When FeNb2S4 (space group P-3m1) is calculated with r²SCAN+rVV10, the ωp is 2.32 eV, the rms Fermi velocity ⟨v_F²⟩^(1/2) is 3.32 ×10⁵ m/s, the ρ·λ is 31.6 ×10⁻¹⁶ Ω m², the minimum plasma frequency is 0.30 eV, the max. plasma freq. is 2.84 eV and the resistivity × MFP along the best axis is 21.2 ×10⁻¹⁶ Ω m².
When Na2Sb4O7 (space group C2/c) is calculated with DFT (r2SCAN), the mean Bader basin volume V_Bader of Na is 8.9 Å³, the mean Bader basin volume V_Bader of Sb is 25.7 Å³ and the mean Bader basin volume V_Bader of O is 16.2 Å³.
We ran DFT (r2SCAN) on La4 Mg1 Ru1 (space group F4̄3m) and found that its number of electrons per f.u. not assigned to any atom is 0.12.
We ran DFT (r2SCAN) on KGaS2 (space group C2/c) and found that its atomic volume is 24.9 Å³/atom.